We ran r²SCAN on Pr2Sn2O7 (praseodymium stannate) [Fd-3m] (remark: 4f levels left out) and found that its hydrostatic pressure coefficient of the energy gap is 47.7 meV/GPa, its theoretical band gap volume deformation potential is -8.51 eV, its theoretical dE_g^dir/d ln V is -8.51 eV and its hydrostatic bulk modulus is 178 GPa.
When LaCoN3 [C2/m] is calculated with r²SCAN, the hydrostatic pressure coefficient of the energy gap is -6.5 meV/GPa, the theoretical band gap volume deformation potential is 0.52 eV, the theoretical dE_g^dir/d ln V is 0.70 eV and the hydrostatic bulk modulus is 79.9 GPa.
When Sr2(CN2)F2 [P-3m1] is calculated with r²SCAN, the hydrostatic pressure coefficient of the energy gap is 51.0 meV/GPa, the theoretical band gap volume deformation potential is -3.40 eV, the theoretical dE_g^dir/d ln V is -3.40 eV and the hydrostatic bulk modulus is 66.6 GPa.
When CuHg2AlSe4 [I-4] is calculated with r2SCAN+rVV10, the hydrostatic pressure coefficient of the energy gap is 49.9 meV/GPa, the theoretical band gap volume deformation potential is -3.13 eV, the theoretical dE_g^dir/d ln V is -3.13 eV and the hydrostatic bulk modulus is 62.6 GPa.
When Cs2AgCeBr6 [Fm-3m] is calculated with r2SCAN+U, the hydrostatic pressure coefficient of the energy gap is -4.7 meV/GPa, the theoretical band gap volume deformation potential is 0.11 eV, the theoretical dE_g^dir/d ln V is 0.11 eV, the logarithmic derivative of the magnetic moment with respect to volume is 0.00 and the hydrostatic bulk modulus is 23.2 GPa.
We ran r2SCAN+rVV10 on SbCl3 (antimonous chloride) [Pnma] and found that its hydrostatic pressure coefficient of the energy gap is -134 meV/GPa, its theoretical band gap volume deformation potential is 1.46 eV, its theoretical dE_g^dir/d ln V is 1.36 eV and its hydrostatic bulk modulus is 10.9 GPa.
When Li2NbF6 [P-31m] is calculated with r²SCAN, the hydrostatic pressure coefficient of the energy gap is -10.2 meV/GPa, the theoretical band gap volume deformation potential is 0.67 eV, the theoretical dE_g^dir/d ln V is 0.45 eV, the logarithmic derivative of the magnetic moment with respect to volume is 0.03 and the hydrostatic bulk modulus is 65.5 GPa.
When NH4Fe(HCO2)Cl2 [C2/c] is calculated with r2SCAN+U+rVV10, the hydrostatic pressure coefficient of the energy gap is -15.5 meV/GPa, the theoretical band gap volume deformation potential is 0.33 eV, the theoretical dE_g^dir/d ln V is 0.30 eV, the logarithmic derivative of the magnetic moment with respect to volume is 0.00 and the hydrostatic bulk modulus is 21.3 GPa.
When MgAlF5 [Immm] is calculated with r²SCAN, the hydrostatic pressure coefficient of the energy gap is 59.9 meV/GPa, the theoretical band gap volume deformation potential is -6.42 eV, the theoretical dE_g^dir/d ln V is -6.42 eV and the hydrostatic bulk modulus is 107 GPa.
We ran r2SCAN+rVV10 on C7H8MnO7 [P3_221] and found that its hydrostatic pressure coefficient of the energy gap is -122 meV/GPa, its theoretical band gap volume deformation potential is 3.75 eV, its theoretical dE_g^dir/d ln V is 3.71 eV, its logarithmic derivative of the magnetic moment with respect to volume is 0.07 and its hydrostatic bulk modulus is 30.7 GPa.
We ran r2SCAN+rVV10 on NH4InCl4 [I41/a] and found that its hydrostatic pressure coefficient of the energy gap is 22.3 meV/GPa, its theoretical band gap volume deformation potential is -0.37 eV, its theoretical dE_g^dir/d ln V is -0.37 eV and its hydrostatic bulk modulus is 16.7 GPa.
When PbBeF4 (lead tetrafluoroberyllate) [Pnma] is calculated with r2SCAN+rVV10, the hydrostatic pressure coefficient of the energy gap is -33.6 meV/GPa, the theoretical band gap volume deformation potential is 0.75 eV, the theoretical dE_g^dir/d ln V is 0.75 eV and the hydrostatic bulk modulus is 22.3 GPa.
When AlSiCN [P3m1] is calculated with r²SCAN, the hydrostatic pressure coefficient of the energy gap is -0.7 meV/GPa, the theoretical band gap volume deformation potential is 0.15 eV, the theoretical dE_g^dir/d ln V is -8.87 eV and the hydrostatic bulk modulus is 217 GPa.
We ran r2SCAN+rVV10 on CuPO3F·2H2O [P2_1/c] and found that its hydrostatic pressure coefficient of the energy gap is 11.6 meV/GPa, its theoretical band gap volume deformation potential is -0.39 eV, its theoretical dE_g^dir/d ln V is -0.42 eV, its logarithmic derivative of the magnetic moment with respect to volume is -0.07 and its hydrostatic bulk modulus is 33.3 GPa.
We ran r2SCAN+rVV10 on MoO2(NO3)2 (dioxomolybdenum(VI) nitrate) [P2_1/c] and found that its hydrostatic pressure coefficient of the energy gap is -79.2 meV/GPa, its theoretical band gap volume deformation potential is 0.82 eV, its theoretical dE_g^dir/d ln V is 0.82 eV and its hydrostatic bulk modulus is 10.4 GPa.
When AuIrSe2 [R-3m] is calculated with r²SCAN, the hydrostatic pressure coefficient of the energy gap is 4.2 meV/GPa, the theoretical band gap volume deformation potential is -0.42 eV, the theoretical dE_g^dir/d ln V is 0.12 eV and the hydrostatic bulk modulus is 99.6 GPa.
We ran r²SCAN on Nd3AgSiS7 [P63] (remark: 4f levels left out) and found that its hydrostatic pressure coefficient of the energy gap is -20.6 meV/GPa, its theoretical band gap volume deformation potential is 1.47 eV, its theoretical dE_g^dir/d ln V is 0.75 eV and its hydrostatic bulk modulus is 71.3 GPa.
When Rb2LiNd(BO3)2 [Pbcm] is calculated with r²SCAN (remark: 4f levels left out), the hydrostatic pressure coefficient of the energy gap is 89.0 meV/GPa, the theoretical band gap volume deformation potential is -5.15 eV, the theoretical dE_g^dir/d ln V is -5.15 eV and the hydrostatic bulk modulus is 57.9 GPa.
When C7H15NO4 [P2_1] is calculated with r2SCAN+rVV10, the hydrostatic pressure coefficient of the energy gap is -20.2 meV/GPa, the theoretical band gap volume deformation potential is 0.40 eV, the theoretical dE_g^dir/d ln V is 0.53 eV and the hydrostatic bulk modulus is 19.9 GPa.
We ran r2SCAN+U on Mg6NiCoO8 [P4/mmm] and found that its hydrostatic pressure coefficient of the energy gap is -6.3 meV/GPa, its theoretical band gap volume deformation potential is 1.10 eV, its logarithmic derivative of the magnetic moment with respect to volume is 0.10 and its hydrostatic bulk modulus is 176 GPa.
We ran r²SCAN on CaMgGe [P-62m] and found that its hydrostatic pressure coefficient of the energy gap is 7.3 meV/GPa, its theoretical band gap volume deformation potential is -0.37 eV, its theoretical dE_g^dir/d ln V is -0.37 eV and its hydrostatic bulk modulus is 51.3 GPa.
We ran r²SCAN on ordered In0.25Ga0.75N [P3m1] and found that its hydrostatic pressure coefficient of the energy gap is 20.2 meV/GPa, its theoretical band gap volume deformation potential is -3.56 eV, its theoretical dE_g^dir/d ln V is -3.56 eV and its hydrostatic bulk modulus is 176 GPa.
When Ni2Ge3O8 [C2/m] is calculated with r2SCAN+U, the hydrostatic pressure coefficient of the energy gap is 29.3 meV/GPa, the theoretical band gap volume deformation potential is -4.63 eV, the theoretical dE_g^dir/d ln V is -4.63 eV, the logarithmic derivative of the magnetic moment with respect to volume is 0.00 and the hydrostatic bulk modulus is 158 GPa.
We ran r2SCAN+rVV10 on C9H13NO2S [P21] and found that its hydrostatic pressure coefficient of the energy gap is -124 meV/GPa, its theoretical band gap volume deformation potential is 1.59 eV, its theoretical dE_g^dir/d ln V is 1.63 eV and its hydrostatic bulk modulus is 12.8 GPa.
When Ag2GaAlSe4 [I-4] is calculated with r2SCAN+rVV10, the hydrostatic pressure coefficient of the energy gap is 50.5 meV/GPa, the theoretical band gap volume deformation potential is -3.09 eV, the theoretical dE_g^dir/d ln V is -3.09 eV and the hydrostatic bulk modulus is 61.3 GPa.
We ran r²SCAN on ordered Cd0.5Zn0.5S [Cm] and found that its hydrostatic pressure coefficient of the energy gap is 43.1 meV/GPa, its theoretical band gap volume deformation potential is -2.95 eV, its theoretical dE_g^dir/d ln V is -2.95 eV and its hydrostatic bulk modulus is 68.6 GPa. Measurements on Cd0.5Zn0.5S (alloy) find a pressure slope of the gap of 53 meV/GPa.
When AuSnF6 [P-1] is calculated with r2SCAN+rVV10, the hydrostatic pressure coefficient of the energy gap is -0.4 meV/GPa, the theoretical band gap volume deformation potential is 0.01 eV, the theoretical dE_g^dir/d ln V is -0.07 eV, the logarithmic derivative of the magnetic moment with respect to volume is -0.02 and the hydrostatic bulk modulus is 34.3 GPa.
We ran r2SCAN+rVV10 on Fe4TeSe3 [Amm2] and found that its hydrostatic pressure coefficient of the energy gap is -63.5 meV/GPa, its theoretical band gap volume deformation potential is 1.47 eV, its theoretical dE_g^dir/d ln V is 1.31 eV, its logarithmic derivative of the magnetic moment with respect to volume is 0.19 and its hydrostatic bulk modulus is 23.1 GPa.
We ran r²SCAN on monazite-type lead(II) selenate and found that its hydrostatic pressure coefficient of the energy gap is 0.2 meV/GPa, its theoretical band gap volume deformation potential is -0.01 eV, its theoretical dE_g^dir/d ln V is -0.28 eV and its hydrostatic bulk modulus is 56.1 GPa.
We ran r2SCAN+rVV10 on RbInI4 [R3c] and found that its hydrostatic pressure coefficient of the energy gap is -134 meV/GPa, its theoretical band gap volume deformation potential is 1.20 eV, its theoretical dE_g^dir/d ln V is 1.20 eV and its hydrostatic bulk modulus is 9.0 GPa.
We ran r2SCAN+U on Sr2LaFe3O9 [P-3m1] and found that its hydrostatic pressure coefficient of the energy gap is 4.7 meV/GPa, its theoretical band gap volume deformation potential is -0.81 eV, its theoretical dE_g^dir/d ln V is -0.33 eV, its logarithmic derivative of the magnetic moment with respect to volume is 0.22 and its hydrostatic bulk modulus is 172 GPa.
When TcBr2 (technetium(II) bromide) [C2/m] is calculated with r2SCAN+rVV10, the hydrostatic pressure coefficient of the energy gap is 6.7 meV/GPa, the theoretical band gap volume deformation potential is -0.11 eV, the theoretical dE_g^dir/d ln V is 1.16 eV and the hydrostatic bulk modulus is 16.9 GPa.